DFT results

With r²SCAN+rVV10, we obtain for the (01-12) surface of ScInTe3 in R3c a surface energy of 0.39 J/m2.
Calculations on InBi3Se6(10-17) in R3m, rhombohedral with r²SCAN+rVV10 yield a surface energy of 0.49 J/m2.
Calculations on HgCu2SiTe3Se(010) in Cm, monoclinic with DFT-r2SCAN yield a surface energy of 0.44 J/m2.
Calculations on Rh2MgP(011) in Pnma, orthorhombic with DFT-r2SCAN yield a surface energy of 1.30 J/m2.
With DFT-r2SCAN, we obtain for Nd3As2Se(105) in Immm, orthorhombic a surface energy of 0.82 J/m2.
With r²SCAN+rVV10, we obtain for GaLiPo2(102) in I-42d, tetragonal a surface energy of 0.38 J/m2.
With DFT-r2SCAN, we obtain for ZrHf3O(201) in Cm, monoclinic a surface energy of 2.04 J/m2.
Calculations on WGeAs(10-1) in C2/m, monoclinic with DFT-r2SCAN yield a surface energy of 1.39 J/m2.
Calculations on the (001) surface of Ag2ZnSiTe4 in I-4 with r²SCAN+rVV10 (remark: may be polar) yield a surface energy of 0.54 J/m2.
With DFT-PBEsol, we obtain for Mo5Ge3(211) in I4/mcm, tetragonal a surface energy of 2.12 J/m2.
With DFT-r2SCAN, we obtain for AlReGe(101) in I4mm, tetragonal (remark: may be polar) a surface energy of 2.36 J/m2.
Calculations on ordered Ba0.5Sr0.5PbO3(011) in Pmn21, orthorhombic with DFT-r2SCAN yield a surface energy of 0.95 J/m2.
With r²SCAN+rVV10, we obtain for CuRb2Br5(211) in I4mm, tetragonal (remark: may be polar) a surface energy of 0.25 J/m2.
With DFT-r2SCAN, we obtain for the (010) surface of Fe3Al2Si4 in Cmcm (no spin) a surface energy of 1.95 J/m2.
Calculations on the (110) facet of CrSi (chromium monosilicide) in P213, cubic (no spin) with DFT-PBEsol yield a surface energy of 2.70 J/m2.
Calculations on the (112) surface of Mg2Au in I4/mcm with DFT-r2SCAN yield a surface energy of 0.98 J/m2.
With DFT-r2SCAN, we obtain for the (001) surface of YO(OH) in P21/m a surface energy of 0.42 J/m2.
Calculations on 4H-zinc sulfide(10-10) with DFT-r2SCAN yield a surface energy of 0.64 J/m2.
Calculations on the (103) surface of In4SnSe8 in P-4 with r²SCAN+rVV10 yield a surface energy of 0.60 J/m2.
Calculations on the (10-2) surface of TiSe3 in P21/m with r²SCAN+rVV10 yield a surface energy of 0.27 J/m2.
Calculations on Fe2DySi2(116) in I4/mmm, tetragonal with DFT-r2SCAN yield a surface energy of 1.84 J/m2.
Calculations on the (10-11) facet of Hf (hafnium) in P6/mmm, hexagonal with DFT-r2SCAN yield a surface energy of 2.01 J/m2.
Calculations on Al8Fe3(310) in C2/c, monoclinic with r²SCAN+rVV10 yield a surface energy of 1.82 J/m2.
With DFT-r2SCAN, we obtain for Zr2HfN4(201) in Pnma, orthorhombic a surface energy of 1.48 J/m2.
Calculations on NiRb2O2(001) in I4/mmm, tetragonal with r²SCAN+U yield a surface energy of 0.22 J/m2.
Calculations on Pd5Se4(10-2) in P21/c, monoclinic with DFT-r2SCAN yield a surface energy of 0.55 J/m2.
With r²SCAN+rVV10, we obtain for Al2PbTe4(100) in P4/nbm, tetragonal a surface energy of 0.25 J/m2.
Calculations on ordered Mg0.5Cd0.5Se(100) in Pna21, orthorhombic with DFT-r2SCAN yield a surface energy of 0.41 J/m2.
Calculations on ordered MgSn0.5Ge0.5N2(210) in Pc, monoclinic with DFT-r2SCAN (remark: may be polar) yield a surface energy of 1.84 J/m2.
Calculations on Ga2Au3Rb(210) in Pnma, orthorhombic with DFT-r2SCAN yield a surface energy of 0.58 J/m2.
With DFT-r2SCAN, we obtain for the (100) surface of LaY3Sc4O12 in Pm a surface energy of 1.48 J/m2.
With DFT-r2SCAN, we obtain for FeMn4Ge3(0001) in P-31m, trigonal a surface energy of 1.27 J/m2.